harmonic transition-state theory on optB88-vdW//rev-vdW-DF2 predicts that the reaction Ru(hfac)2(CO)2* → Ru(hfac)2(CO)* + CO* on Ru(0001) precovered with 13.2 Al per nm² (1.59 nm² cell, hfac: hexafluoroacetylacetonate) (remark: the same calculation in rev-vdW-DF2 missed its lab check on clean surfaces' barriers; the surface itself rearranges; the search may have missed a lower arrangement of the layer; may be too fast, as any rise to the separated fragments isn't counted) has a log10 of the probability of reaction per surface impingement from the gas at 300 °C of 0.0.
harmonic transition-state theory on RPBE//rev-vdW-DF2 predicts that scission of surface-bound Mo(C6H6)2 into surface-bound Mo(C6H6) and C6H6 on Mo(321) predosed with O to 10.8 atoms/nm² (1.67 nm² surface supercell) (remark: the barrier may be far too high, as the top wasn't joined to the reactant; no saddle, as the path falls straight to the products; may be too fast, as any rise to the separated fragments isn't counted) has a log10 of the unblocked reaction probability per gas-surface encounter at 300 °C (no blocking by the layer) of -30.8.
harmonic transition-state theory on rev-vdW-DF2 gives Ir(CH2CHCH2)(CO)3(a) → Ir(CH2CHCH2)(CO)2(a) + CO(a) on Ir(111) precovered with 3.1 × 10¹⁴ CH2CHCH2/cm² (1.61 nm² surface supercell) (remark: this method missed its lab check on clean surfaces' barriers; may be too fast, as any rise to the separated fragments isn't counted) a log10 of the unblocked reaction probability per gas-surface encounter at 300 °C (no blocking by the layer) of 0.0.
harmonic transition-state theory on optB88-vdW//rev-vdW-DF2 gives the reaction Rh(C2H4)2(Cp)* → Rh(cyclo[CCHCHCHCH])(C2H4)2* + H* on Rh(100) (remark: the same calculation in rev-vdW-DF2 missed its lab check on barriers; the barrier may be far too high, as the path may not begin at the reactant's lowest pose) a log10 of the probability of reaction per surface impingement from the gas at 300 °C of 0.0.